Calculated properties

At the DFT-LDA level, NiSe2 (P-3m1) shows an average DOS within approximately ±0.4 eV of the Fermi level of 0.474 states/eV per atom and a largest normal-mode wavenumber at the simulation cell's Brillouin-zone center of 275.1 1/cm. At the optB86b-vdW level, SrNi2Si2 (No. 139) shows an average DOS within approximately ±0.4 eV of the Fermi level of 0.591 states/eV per atom.